DFT results

Formula; System; Theory; Remark; Energy of the singlet relative to the triplet [kJ/mol]
gaseous RhCl5; -; ωB97M-V//ωB97X-D3(BJ); the singlet is spin-contaminated, so the true gap may be twice this; 5.4
gaseous Mo(CH3N(CH3)NH)I3; -; r²SCAN-D4//ωB97X-D3(BJ); the singlet is spin-contaminated, so the true gap may be twice this; 36.2
gaseous RhO(C2H4)2(acac); acac: acetylacetonate; PBE0-D3(BJ)//ωB97X-D3(BJ); the singlet is spin-contaminated, so the true gap may be twice this; 32.1
gaseous ReCl4I; -; ωB97M-V//ωB97X-D3(BJ); "the singlet is spin-contaminated, so the true gap may be twice this; strong spin-orbit coupling is left out"; 32.4
gaseous Ru(SiH2Cl)Cl3; -; PBE0-D3(BJ)//ωB97X-D3(BJ); -; 12.1
gaseous CuO(acac); acac: acetylacetonate; PW6B95-D3(BJ)//ωB97X-D3(BJ); the singlet is spin-contaminated, so the true gap may be twice this; 21.2
gaseous Ni(N(CH3)2)Cl; -; ωB97M-V//ωB97X-D3(BJ); the singlet is spin-contaminated, so the true gap may be twice this; 38.3
gaseous IrH(OH)Cl3; -; r²SCAN-D4//ωB97X-D3(BJ); strong spin-orbit coupling is left out; 36.6